Calculated properties

formula	symmetry	method	result
V$_{2}$AmK$_{2}$RbO$_{8}$	P$\bar{3}$m1, No. 164	DFT-r2SCAN	other spins edge below the valence band top 2.27 eV; other spins edge above the conduction band bottom 1.16 eV
SnGa$_{3}$Ba	I4mm, No. 107	DFT-r2SCAN	mean Bader charge (Ba) 1.27 e; mean Bader charge (Ga) -0.25 e; mean Bader charge (Sn) -0.53 e